Simulation summary

At the LAK on r2SCAN geometries level, an O atom (bonded to 3 Ga; 2.67 Å from the defect) at an O vacancy holding two H (charge +2; as one H on metal and a hydroxyl; the missing O was bonded to 2 Ga and 1 Zn; nearest metals Ga at 1.8 Å, Ga at 1.9 Å, Zn at 2.6 Å, Ga at 2.9 Å and Ga at 3.7 Å) in non-crystalline In–Ga–Zn oxide with [In]:[Ga]:[Zn] = 1:4:1 (remark: such values missed their lab check; a learned potential made the glass) shows a ¹⁷O quadrupole coupling constant (C_Q) of 5.67 MHz.
According to HSE, the F_O defect in a-Ga-Zn-O (Ga/Zn = 1/5) (remark: a learned potential made the glass; not checked against measurements) has a standard deviation across sites of the reaction energy ΔE for V_O (q = 0) + ½F2 → filled vacancy (q = +1) at E_F = E_CBM of 0.34 eV.
According to transition-state theory on RPBE//r2SCAN+rVV10, the reaction InCH3(g) + H* → InH(CH3)* (insertion in a surface bond) at a surface N atom on H-terminated InN(000-1) (H adatoms at 0.75 per surface atom, 1.30 nm² cell) (remark: not checked against measurements) has a decadic logarithm of the rate per available site in 1/s, from the gas phase over the barrier, at 1 Torr and 400 °C of -4.7, a decadic logarithm of the rate per available site in 1/s, from the gas phase over the barrier, at 1 Torr and 550 °C of -3.4, a decadic logarithm of the rate per available site in 1/s, from the gas phase over the barrier, at 1 Torr and 700 °C of -2.4, a common logarithm of the rate constant in s⁻¹ for the adsorbed reactant to cross the barrier at 400 °C of 2.6, a common logarithm of the rate constant in s⁻¹ for the adsorbed reactant to cross the barrier at 550 °C of 4.6 and a common logarithm of the rate constant in s⁻¹ for the adsorbed reactant to cross the barrier at 700 °C of 5.9.
According to TASK on r2SCAN geometries, Zn2SnO4 (P4122) with 3.12% of the Zn atoms replaced by Si (7.7×10²⁰ cm⁻³) (ordered neutral dopants, site CN = 4 (O neighbors), undoped-host lattice (r2SCAN), site sym. 2, w/o SOC) (remark: the same calculation in HSE06 missed its lab check; another form is close in energy, and other methods may prefer it) has an E_F − E_V of 4.026 eV, a blue shift of the absorption edge of 1.130 eV, a conduction-electron optical mass m_opt of 0.492 m_e and an unscreened plasma frequency of 2.08 eV.
At the DD-PBE0 on HSE06 geometries level, vanadium incorporated on the Al sublattice in wurtzite aluminum nitride (space group #186) (spin-3/2 center with charge -1 and roughly C1 symmetry) shows a combined contribution of all aluminum atoms to the net spin magnetisation of 0.18 electrons, a combined contribution of all nitrogen atoms to the net spin magnetisation of 0.26 electrons and a combined contribution of all vanadium atoms to the net spin magnetisation of 2.56 electrons.
According to r²SCAN, the Mn_Rh-O_i pair in rhodium (space group #225) (108-site cell, d_pair = 3.18 Å, 2 host neighbors in common, CN(O–Rh) = 4) has a local magnetic moment on Mn of 3.77 μ_B and a local magnetic moment on O of 0.00 μ_B.
At the r2SCAN+rVV10 level, the reaction Se-Se + H2 → Se-H + H-Se of one molecule with one Se-Se bond in amorphous As2Se3 (at one 2.37 Å bond picked as typical, with the attacked Se bonded to 1 Se and 1 As, and the leaving Se to 1 Se and 1 As at an angle of 101° to the bond) (remark: a learned potential made the glass) shows a ZPVE contribution to the reactant-complex energy (w.r.t. the infinitely separated molecule and glass) of 0.08 eV and a reaction-energy zero-point correction ΔZPE (free gas and pristine glass as reference) of 0.11 eV.
According to PBE0-D3(BJ)//ωB97X-D3(BJ), the gas-phase dissociative electron attachment e⁻ + Co(MeCp)(C4H6) → Co(C4H6) + MeCp⁻ (ligand: butadiene) (remark: not checked against measurements; the double hybrid and the other functionals disagree; a ground state's spin is unsure) has a thermochemical threshold E_th(0 K) of 2.09 eV.
According to detailed balance with unit sticking on rev-vdW-DF2, AlH2(CH3) adsorbed on RuAl(110) exposing both Al and Ru atoms (remark: this method missed its lab check on binding energies; a bond is so stretched that an adsorbate may be little more than its pieces) has a log10 of the rate constant for desorption in s⁻¹ at 200 °C of -24.9, a log10 of the rate constant for desorption in s⁻¹ at 300 °C of -17.8 and a log10 of the rate constant for desorption in s⁻¹ at 400 °C of -12.8.
At the PBE0-D3(BJ)/SMD//B3LYP-D4 level, the breaking of the Hf-O bond by H3PO4(aq) in hafnium silicate modeled as the cluster Hf(OSiH3)2(OH)-OSiH3 (plus 3 explicit H2O, etchant conc. 1 M, route beginning with attachment of the incoming group to the metal) (remark: this method missed its lab check; includes the metal's uptake of water; the metal may hold too few waters; forms with a further bridge, which can be much lower, were left out) shows a product-complex free energy at 25 °C, referenced to the free reactants of -50.3 kJ/mol.
According to HSE06-D3(BJ)//r2SCAN+rVV10, the ligand transfer Cl* + SiI(CH3)3 → I* + SiCl(CH3)3, which hands I to a top Hf atom (originally bonded to 4 O and 3 Cl) on HfO2(-111) (monoclinic, chlorinated surface, 9.2 Cl/nm²) (surface unit cell of 1.31 nm²) (remark: r2SCAN+rVV10 missed its lab check on barriers; a far lower form of the product probably exists; a lower path may exist; includes the strain of a crowded layer) has a reverse barrier from an intermediate of 0.20 eV.
According to HSE, N in place of O with additional H near the interface of amorphous SiO2 atop amorphous InGaZnO4 in model 2 (d_int = 6.4 Å (in a-InGaZnO4, from interface #1)) (remark: one site in one model; a nearby site is lower; a lower state of another sort isn't counted; includes a wider rearrangement of the stack; not checked against measurements) has a detachment energy of hydrogen as a free atom, with the charge state staying at +1 of 3.41 eV.
At the ωB97M-V/SMD//B3LYP-D4 with 12 explicit outer waters level, the aqueous half-reaction [Cu(C4H4O5)(H2O)5] + e⁻ ⇌ [Cu(C4H4O5)(H2O)2]⁻ + 3 H2O (ligand, in any protonation state: L-malate) (remark: the method's mean absolute error on like measurements is 0.19 V) shows a standard reduction potential vs. SHE of -0.09 V.
According to PBE0-D3(BJ)//ωB97X-D3(BJ), the product complex (PC) for the abstraction IrCl3(g) + SiCl3(g) → IrCl2(g) + SiCl4(g) (2S + 1 = 4) (remark: not checked against measurements; strong spin-orbit coupling is left out) has a H(298 K) − ΣH(free reactants, 298 K) of -210.4 kJ/mol.
At the G0W0@ωB97X-D3(BJ)//ωB97X-D3(BJ) level, gaseous La(OMe)3 (name: trimethoxolanthanum) (remark: not checked against measurements) shows a negative of the energy of occupied level 1 relative to vacuum, counted from the highest, degenerate levels grouped of 9.4 eV, a negative of the energy of occupied level 2 relative to vacuum, counted from the highest, degenerate levels grouped of 9.6 eV, a negative of the energy of occupied level 3 relative to vacuum, counted from the highest, degenerate levels grouped of 9.8 eV, a negative of the energy of occupied level 4 relative to vacuum, counted from the highest, degenerate levels grouped of 13.5 eV, a negative of the energy of occupied level 5 relative to vacuum, counted from the highest, degenerate levels grouped of 14.2 eV and a negative of the energy of occupied level 6 relative to vacuum, counted from the highest, degenerate levels grouped of 14.6 eV.
At the GGA-PBEsol level, polar orthorhombic (Pca21) ZrO2 with uncompensated vacancies on 1.56% of the O sites ((001) film at -2% biaxial strain, Zr32O63 cell, uniform polarization reversal with the polar and spacer layers swapping roles) (remark: the same calculation in r2SCAN+rVV10 missed its lab check; real films switch at far lower fields) shows an E_c,int from the path's maximum slope, forward direction of 10.4 MV/cm and a homogeneous-switching coercive field from the path's steepest slope, backward of 9.1 MV/cm.